Calculations on the mean line of the regular Ta atoms inside the electrode in a stack of TaC(001)/m-HfO$_2$(001)/TaC(001) stack with PBEsol on r²SCAN geometries (remark: one small model of the interface) yield a SD of the initial-state Ta 4f CLS over atomic sites of 0.02 eV.
Calculations on the mean line of the regular Ta atoms inside the electrode in a stack of TaN(001)/amorphous SiO$_2$/TaN(001) with an excess of 4.0 O atoms nm⁻² with PBEsol on r²SCAN geometries (remark: one small model of the interface) yield a SD of the initial-state Ta 4f CLS over atomic sites of 0.19 eV.